IGZO (P2/m), Rh-for-Ga substitution (RhGa), Ga and Zn ordered in rows, charge -1, spin 1/2, about Cs symmetry, nucleus: O with 2 Zn at 1.92 Å, 1 Ga at 1.96 Å and 1 Rh at 2.25 Å, 2.25 Å from the atom with the most spin by HSE06 hybrid DFT → ¹⁷O A-tensor eigenvalue of smallest magnitude -57.4 MHz, oxygen-17 hyperfine interaction tensor eigenvalue with the middle absolute value -57.6 MHz, ¹⁷O principal hyperfine coupling constant (largest in magnitude) -101 MHz, A_iso^core(¹⁷O) 11.1 MHz
rhodium (Fm-3m), I randomly substituted for Rh, c = 5.8/100 per lattice site, no phonons, direction-averaged by PBEsol + Kubo-Greenwood → electrical resistivity in the T → 0 limit 24.8 μΩ-cm, residual electrical resistivity normalized by defect concentration 4.3 μΩ cm per % of sites
surface reaction SiH2Cl2_ad → SiHCl2_ad + H_ad on Si-terminated NiSi2(111) in the presence of 15.6 coadsorbed Ni per nm², periodic surface cell of 1.15 square nanometres by harmonic transition-state theory on RPBE//rev-vdW-DF2 → log10 k_b (s⁻¹ per site, unit coverages) at 300 °C 13.1, log₁₀ of the surface reaction probability per collision from the gas phase at 300 °C 0.0
titanium aluminum nitride (Ti2AlN) (P63/mmc), Ta-for-Ti substitution (TaTi) by RPBE on r2SCAN geometries (remark: not checked against measurements) → solution energy of Ta relative to bulk Ta and bulk Ti 0.86 eV
hydroxylated (-111) face of monoclinic-phase ZrO2 bearing 4.5 bridging OH groups per square nanometer, surface Zr atom (bonded to 6 O and H; 1.8 Å below the adsorbate-free surface's top heavy atom) beside intact adsorbed SiH2(NEt2)2, adsorbate coverage of 0.75 per nm² by r2SCAN+rVV10 (remark: a bond of the surface opens) → min. Zr-O bond distance 2.07 Å, max. Zr-O bond distance 2.17 Å, d(Zr–H) 2.18 Å
diamond cubic Si (Fd-3m), S on Si's site next to interstitial F, charge 0, spin 1/2, about Cs symmetry, nucleus: Si with 4 Si at 2.36 to 2.37 Å, 5.88 Å from the atom with the most spin, mean of 2 alike by PBEsol on HSE06 geometries (remark: probably depends on the cell's size; sensitive to the k-mesh; the isotropic part lacks core polarization) → ²⁹Si isotropic hf coupling (A_xx + A_yy + A_zz)/3 -21.4 MHz, ²⁹Si anisotropic HFCC A_aniso (A∥ = A_iso + 2A_aniso) -0.25 MHz
amorphous In-Ga-Zn oxide (In:Ga:Zn = 5:1:6), In atom (bonded to 6 O; 3.36 Å from the defect) at interstitial H (charge -1; as H on metal; nearest metals Zn at 1.6 Å, Zn at 1.7 Å, In at 3.1 Å, In at 3.4 Å and Zn at 3.4 Å) by HSE06 on r2SCAN geometries (remark: such values missed their lab check, which had only other elements; a learned potential made the glass; usually not the lowest form at this charge; includes a lasting rearrangement of the glass) → ¹¹⁵In quadrupole coupling C_Q (eQV_zz/h) -199 MHz
WC (P-6m2), Sn migration by the interstitial mechanism by r2SCAN meta-GGA → Q_Bader(Sn), lowest-energy state -0.02 e, μ(Sn) in the lowest-energy state 0 Bohr magnetons, relaxation volume in the lowest-energy state 26.6 Å^3, nearest tin-tungsten separation in the lowest-energy state 2.44 Å, nearest tin-carbon separation in the lowest-energy state 2.81 Å
intermediate in the gas-phase ligand-exchange reaction TaH2Br3 + AlH3 → TaH3Br2 + AlH2Br, S = 0, new bonds formed and old bonds not yet broken by ωB97M-V//ωB97X-D3(BJ) (remark: not checked against measurements) → enthalpy at 298 K with respect to the infinitely separated reactants -130.8 kJ/mol
amorphous mixed oxide of indium, gallium and zinc in the atomic proportions 1:2:1, O atom (bonded to 2 Ga and 1 Zn at 1.87 to 1.93 Å), defect-free, melt-quenched sample 7 by HSE06 on r2SCAN geometries (remark: such values missed their lab check; a learned potential made the glass) → ¹⁷O quadrupolar coupling constant C_Q 4.92 MHz
amorphous mixed oxide of indium, gallium and zinc in the atomic proportions 1:3:6, Ga atom (bonded to 4 O; 3.97 Å from the defect) at an O vacancy (charge 0; the missing O was bonded to 2 Ga and 2 Zn; nearest metals Ga at 1.5 Å, Zn at 1.6 Å, Zn at 2.3 Å, Ga at 2.7 Å and Ga at 3.5 Å) by r2SCAN meta-GGA (remark: such values missed their lab check; a learned potential made the glass) → ⁷¹Ga quadrupolar coupling constant C_Q 15.2 MHz, quadrupole asymmetry parameter η 0.61
third transition state in the aqueous cleavage of the Ge-Ge bond of Ge(GeH3)(OH)2-GeH3 (a cluster model of germanium) by OH⁻, 6 further explicit waters, etchant at 1 mol/L, associative path; at this point: H transfer by B3LYP-D4/C-PCM → Ge(central)–Ge(leaving) bond length 4.138 Å, absolute value of the imaginary frequency 1400 1/cm
the reaction Ir(Me-amd)(CO)2* → Ir(CO)2* + Me-amd* on Ir(111) precovered with 5.6 CO per nm², 1.61 nm² cell, Me-amd: N,N'-dimethylacetamidinate by r2SCAN+rVV10//rev-vdW-DF2 (remark: the same calculation in rev-vdW-DF2 missed its lab check on clean surfaces' barriers; a lower path may have been missed; DFT didn't follow the whole path) → activation barrier relative to the adsorbed reactant 0.72 eV, E_TS relative to the gas-phase reactant -2.38 eV
one Se atom on free-standing graphene with a trivacancy, at the saddle point for passage through the sheet by r2SCAN+rVV10 (remark: bonds of the sheet break open) → harmonic wavenumber ν̃ of the highest-frequency guest mode (rigid membrane) 328 1/cm, frozen-sheet ν̃_harm of the 2nd highest guest mode 254 1/cm
amorphous mixed oxide of indium, gallium and zinc in the atomic proportions 2:3:1, O atom (bonded to 3 Ga; 2.80 Å from the defect) at an O vacancy with one H 2.9 Å away (charge -1; as H on metal; the missing O was bonded to 1 In and 2 Ga; the metals nearest to the vacant site are Ga at 1.4 Å, Ga at 1.6 Å, In at 2.2 Å, Ga at 2.8 Å and Ga at 3.5 Å) by HSE06 on r2SCAN geometries (remark: such values missed their lab check; a learned potential made the glass; metals trap two of the electrons, and in HSE06 such forms are almost never as stable as charge +1) → ¹⁷O quadrupolar coupling constant C_Q 5.62 MHz
copper (Fm-3m), cleavage along a (100) plane doped with Te at Cu sites, Γ_Te = 3.92 nm⁻² (1 per 4 primitive 2D cells), cell charge q = 0, cleaved between atomic planes spaced by 1.79 Å by PBEsol on rescaled r2SCAN geometries (remark: the same calculation in r2SCAN missed its lab check) → change in relaxed work of separation per Te atom (bulk-to-surface segregation energy, negative if embrittling) -2.42 eV, change in relaxed work of separation ΔW_sep/W_sep,0 relative to the pure crystal -41.9 %
Pt(cyclo-C(CH2)CHCHCHCH)(CH3)3* → Pt(CH3)3* + cyclo-C(CH2)CHCHCHCH* on Pt(111) by harmonic transition-state theory on rev-vdW-DF2 (remark: this method missed its lab check on barriers) → log10 k_b (s⁻¹ per site, unit coverages) at 300 °C -0.4
cubic gallium arsenide, Cu-for-Ga substitution (CuGa), spin state with total moment 1 μB for defect charge -1 and 0 μB for defect charge -2 by r2SCAN meta-GGA (remark: such values missed their lab check) → photoluminescence linewidth at 0 K for recombination of a conduction-band electron with the defect in charge state -1 0.09 eV, FWHM at 0 K of the luminescence from hole capture by a centre of charge -2 0.08 eV
amorphous ternary oxide containing gallium and zinc in a mole ratio of 2 to 1, O atom (bonded to 3 Ga; 2.95 Å from the defect) at an O vacancy holding one H (charge -1; as H on metal; the missing O was bonded to 2 Ga and 1 Zn; nearest metals Ga at 1.8 Å, Ga at 1.9 Å, Ga at 3.1 Å, Ga at 3.1 Å and Zn at 3.3 Å) by HSE06 on r2SCAN geometries (remark: such values missed their lab check; a learned potential made the glass; metals trap two of the electrons) → ¹⁷O quadrupolar coupling constant C_Q 4.82 MHz
the aqueous conversion of [Bi(C2H4NO2)2(H2O)3]⁺ (roughly pentagonal bipyramidal, singlet, ligand bound by 2 amine N and 2 carboxyl O) to [Bi(C2H4NO2)2(H2O)2]⁺ (octahedral, singlet, ligand bound by 2 amine N and 2 carboxyl O), balanced by liquid water; ligand, in any protonation state: glycinate by ωB97M-V/SMD//B3LYP-D4 with no outer waters (remark: not checked against measurements) → standard Gibbs free energy change at 25 °C -4.0 kJ/mol
amorphous ternary oxide containing gallium and zinc in a mole ratio of 1 to 2, O atom (neighbours Zn at 1.93 Å (which has 4 O), Zn at 2.02 Å (4 O), Zn at 2.04 Å (4 O), Ga at 2.11 Å (5 O)), 1 eV broadening applied, energies calibrated with the experimental ZnO peak, for defect-free quenched realization 7 after reorganising to a lower-energy structure by r2SCAN with a full core hole (remark: such values missed their lab check; a learned potential made the glass) → O K-edge absorption threshold (taken at a cross-section of 0.25 Mb) 531.62 eV, center of mass of the O K-edge XAS spectrum between 528 and 548 eV 538.70 eV, energy of the 1st of 4 peaks in the oxygen K-edge X-ray absorption spectrum 533.3 eV, O K-edge NEXAFS peak energy (2nd peak out of 4) 536.8 eV, energy of the 3rd of 4 peaks in the O K-edge XAS spectrum 539.6 eV, energy position of peak 4 of 4 in the O K-edge X-ray absorption near-edge structure 542.1 eV
ZrSiO4 (I41/amd), N on O's site next to N on O's site, charge +1, spin 1/2, about C1 symmetry, nucleus: Si with 3 O at 1.60 to 1.61 Å and 1 N at 1.78 Å, 1.78 Å from the atom with the most spin by HSE06 hybrid DFT (remark: a lower, rearranged state exists) → atomic spin population (Voronoi partitioning) 0.011 electrons, l = 0 projected spin population in the atom's PAW sphere -0.002 electrons, p-projected spin magnetization within the atom's PAW sphere -0.004 electrons, d-projected spin magnetization within the atom's PAW sphere 0.005 electrons
carbon (Fd-3m), substitutional Zr (ZrC), spin state with total moment 1 μB for defect charge +1 and 0 μB for defect charge 0 by DD-r2SCAN + one-dimensional multiphonon theory with HSE06 coupling (remark: from an extrapolated curve; such values missed their lab check badly, and real capture can be far faster) → σ_p(T = 300 K) for direct multiphonon capture of a hole at a defect of charge 0 1.1e-15 cm²
SiH4 on the Si-terminated CoSi2(111) surface with a precoverage of 3.4 EtCp per nm², periodic surface cell of 1.49 square nanometres by RPBE//rev-vdW-DF2 (remark: the same calculation in rev-vdW-DF2 missed its lab check on clean surfaces; the layer has a lower arrangement that the search missed) → E_ad (negative = bound) 0.16 eV
wurtzite gallium nitride (P63mc), P–F complex (P_N–F_i), charge +1, Cs symmetry, local vibrational mode: the highest of 4, shared by the defect's F and P by PBEsol at r2SCAN's lattice (remark: may lie within the host's longitudinal optical band) → harmonic frequency ω 741 1/cm
amorphous HfO2/amorphous InGa3Zn2O8 heterostructure, In atom (bonded to 4 O at 2.02 to 2.15 Å; 2.9 Å from the defect's centre; 2.5 Å into the amorphous InGa3Zn2O8 from the interface) at an O vacancy with added N (charge +4; spin moment 1 μB; at the interface) in a stack by r2SCAN ΔSCF on HSE06 geometries (remark: atoms' shifts narrowly missed their lab check; one small model of the interface; the mean of any spin-split line; includes a wider rearrangement of the stack; atoms move off their sites) → In 3d core-level shift with respect to the mean binding energy in the interior of a-InGa3Zn2O8 without the defect 0.70 eV
H interstitial near the interface of a-SiO2 and the (010) face of β-phase Ga2O3, 0.0 Å into the β-Ga2O3 from interface 2, bonded to 1 O at charge +1, bonded to 1 Ga at charge -1 by r2SCAN meta-GGA (remark: one site in one model; the H stays a proton, with its electrons on the stack's own atoms; the same calculation in HSE06 missed its lab check) → effective Hubbard correlation energy U of the defect at charge 0 -0.10 eV
w-aluminum nitride, Ge–O complex (GeAl–ON), charge -1, spin 1/2, about C1 symmetry, nucleus: Al with 1 O at 1.84 Å and 3 N at 1.90 to 1.96 Å, 2.77 Å from the atom with the most spin by PBEsol on HSE06 geometries (remark: this charge is never the stable one; the isotropic part lacks core polarization) → ²⁷Al isotropic hyperfine coupling constant 68.5 MHz, b(²⁷Al) = (A_∥ − A_iso)/2 9.96 MHz
Ar at the Σ3 (111)[1-10] symmetric tilt grain boundary in bcc Mo, one solute atom per 0.69 nm² by RPBE (remark: only its sign in r2SCAN was checked against measurements) → Rice-Wang change in work of separation per solute atom, solute left in its as-cleaved position (negative if embrittling) -5.15 eV
amorphous In-Zn oxide (In:Zn = 2:1), O atom (bonded to 2 In and 2 Zn; 3.16 Å from the defect) at interstitial H (charge -1; as H on metal; nearest metals Zn at 1.7 Å, In at 1.9 Å, In at 2.7 Å, In at 3.1 Å and In at 3.2 Å) by r2SCAN meta-GGA (remark: such values missed their lab check; a learned potential made the glass; usually not the lowest form at this charge; the sign means little, as η is near 1) → ¹⁷O quadrupolar coupling constant C_Q 2.06 MHz, quadrupole asymmetry parameter η 0.98
a-SiO2 terminated by OH at an areal density of 4.1 nm⁻², band of the bend of CH bonded to two C and Hf (mixed with the C-C stretch of CH bonded to two C and Hf; the highest in wavenumber of 6 such; 2 modes per cell) at the reacting site after the step O-H* + (O)2Hf(C5H5)(NMe2)* → (O)3Hf(C5H5)* + HNMe2 (earlier: HfCp(NMe2)3 binds at O-H and loses NMe2 as HNMe2, then the grafted group loses NMe2 as HNMe2 to another O-H), slab model with a cell area of 1.5 nm² by rev-vdW-DF2 (remark: such values missed their lab check in r2SCAN+rVV10; one small patch, and a learned potential made the glass; the product may have lower forms) → intensity-weighted harmonic frequency ΣI_iω_i/ΣI_i 1426 1/cm
amorphous ternary oxide containing indium and gallium in a mole ratio of 1 to 5, O atom (bonded to 1 In and 2 Ga; 3.66 Å from the defect) at an O vacancy holding one H (charge +1; as H on metal; the missing O was bonded to 3 Ga; nearest metals Ga at 1.9 Å, Ga at 2.2 Å, Ga at 2.5 Å, Ga at 3.4 Å and Ga at 3.4 Å) by r2SCAN meta-GGA (remark: such values missed their lab check; a learned potential made the glass; includes a lasting rearrangement of the glass) → ¹⁷O quadrupolar coupling constant C_Q 5.79 MHz, quadrupole asymmetry parameter η 0.07